Computed values

When Au (Fm-3m) is measured, the mean surface energy is 1.35 J/m² (solid-vapor). rev-vdW-DF2 gives the (0001) surface of Au [R-3m] (14.3 Å film) (remark: doubtful: it includes the strain energy of another functional's geometry) a γ_surf of 1.08 J m-2.
PBEsol gives a (110) slab of Ba3Mg4La [P4/mmm] (11.7 Å film) a γ_surf of 0.55 J m-2.
rev-vdW-DF2 gives AuN2Se [P-1] an E_f of 0.00 eV/atom.
PBEsol predicts that a neutral Pt vacancy in Rb2PdPtO4 [Pm] (32-atom cell, from the pure elements) (remark: doubtful: it relaxed to a cell whose proportions differ from the given one's by over 8%) has an E_form of 3.07 eV.
HSE06 gives a (010) slab of Fe5Ni [C2/m] (14.6 Å film) (remark: not the ground state; doubtful: it includes the strain energy of another functional's geometry) a γ_surf of 0.47 J m-2.
rVV10 gives a neutral Se monovacancy (V_Se) (site 2 of 5) in ZrTi4Se10 [P-3m1] (45-atom cell) a density of states within about 0.4 eV of the Fermi energy of 0.480 states/eV per atom.
HSE06 predicts that a (100) slab of In2AlAsSb2 [I-4m2] (4.4 Å film) has an avg. NN distance r_NN of 2.619 Å, a distance between the top and bottom atomic planes of the slab of 3.824 Å and a separation of the closest pair of atoms of 2.581 Å.
LDA gives the (110) surface of Sc3BiTe2 [I4/mmm] (5.8 Å film) a calculated band gap E_g of 0.00 eV.
r2SCAN predicts that a neutral Mg monovacancy (V_Mg) in MgPd5Bi [P4/mmm] (28-atom cell, from the pure elements) has an E_form of 3.53 eV.
HSE06 predicts that Hg on the In site (Hg_In) in LiZrPdIn [F-43m] (1 in 8) (remark: doubtful: it includes the strain energy of another functional's geometry) has an energy of substitution of 1.20 eV.
r²SCAN+D3(BJ) predicts that a (10-10) slab of BaPdO3 [P63mc] (4.9 Å film) has a calculated lowest direct band-gap energy E_dir of 2.000 eV.
PBEsol predicts that the (100) surface of Mg2Zn3Se5 [I-4m2] (8.1 Å film) has an EA of 3.80 eV.
HSE12 predicts that neutral O in an interstitial position (O_i) in Nb2MoGa2 [P4/mbm] (30-atom cell) has a density of states within about 0.4 eV of the Fermi energy of 0.283 states/eV per atom.
HISS gives the (100) surface of Ba2InO3Cl [P4/nmm] (8.4 Å film) an EA of 2.43 eV.
BEEF-vdW predicts that a (100) slab of HfZrTa2Si2 [I4mm] (5.7 Å film) has a work function of 4.18 eV.
r2SCAN gives the (110) surface of Heusler ScPd2Al [Fm-3m] (11.1 Å film) a work function of 3.95 eV.
LDA predicts that the (110) surface of Ti2CrZn [P4/mmm] (10.8 Å film) has a density of states within about 0.2 eV of the Fermi energy of 1.292 states/eV per atom.
LDA predicts that Sn on the Si site (Sn_Si) in LaMn2BSi2 [P4/mmm] (1 in 8) has a density of states within about 0.4 eV of the Fermi energy of 0.634 states/eV per atom, a spin polarization around the Fermi energy of -17.49 %, a net magnetic moment of the simulation cell (spin only) of 6.503 Bohr magnetons and a largest single-site spin moment (m_max) of 0.991 Bohr magnetons.
r2SCAN predicts that Ag on the Ir site (Ag_Ir) (site 2 of 3) in La2Ir4NiGe3 [P-4m2] (1 in 12) has a density of states within about 0.4 eV of the Fermi energy of 0.648 states/eV per atom.
LDA gives Mn2NiGe [P4/mmm] a density of states within about 0.4 eV of the Fermi energy of 0.905 states/eV per atom, a spin polarization around the Fermi energy of -40.00 % and a largest single-site spin moment (m_max) of 3.145 Bohr magnetons.
r2SCAN gives Co2NiCuAl4 [P4/mmm] a density of states within about 0.4 eV of the Fermi energy of 0.314 states/eV per atom, a spin polarization around the Fermi energy of -11.02 % and a largest single-site spin moment (m_max) of 1.044 Bohr magnetons.
r2SCAN predicts that a (101) slab of PtIn2 [I4/mcm] (10.6 Å film) has a calculated band gap E_g of 0.00 eV.
HSE06 predicts that a neutral Sn monovacancy (V_Sn) in Ca3SnF2 [Cmcm] (24-atom cell) (remark: doubtful: the moment doesn't fit the electron count, so bands are partly filled on this k-mesh) has a calculated max. energy gap near E_F of 0.392 eV, a calculated E_LUMO − E_HOMO of 0.000 eV, a net magnetic moment of the simulation cell (spin only) of 1 Bohr magnetons and a largest single-site spin moment (m_max) of 0.033 Bohr magnetons.
PBEsol gives Ag2SbTe2Se [Cmc21] a density of states within about 0.4 eV of the Fermi energy of 0.599 states/eV per atom.
r2SCAN predicts that the (10-10) surface of Hf6CuTe2 [P-62m] (13.0 Å film) has a work function of 3.73 eV.
LDA predicts that Ag substituting for Pd in Rh2Pd [P-3m1] (1 in 9) (remark: doubtful: it includes the strain energy of another functional's geometry) has an energy of substitution of 0.46 eV.
r2SCAN predicts that Ca2Au2PSb [P3m1] has a calculated band gap E_g of 0.00 eV.
HSE06 gives InSn3Se4 [P4/mmm] a calculated band gap E_g of 0.00 eV.
PBEsol gives Y2Pd5PtSi [Cm] (remark: doubtful: the cell and its end members may not have kept one structure) an enthalpy of mixing ΔH_mix from the R-3m end members Y2Pt6Si and Y2Pd6Si of -7.507 meV atom⁻¹.
r2SCAN gives a neutral Al monovacancy (V_Al) (next to 6 Al and 8 Ni) in PtNi5Al6 [Pmmm] (24-atom cell) a density of states within about 0.4 eV of the Fermi energy of 0.489 states/eV per atom.
TASK predicts that a (100) film of K2CdSiTe4 (about 13 Å thick (on the ordered crystal's own axes)) has an E_vac − E_VBM of 5.52 eV.
HSE06 predicts that a (11-20) slab of Cs2LiIrBr6 [P-3m1] (11.2 Å film) has a γ_surf of 0.14 J m-2.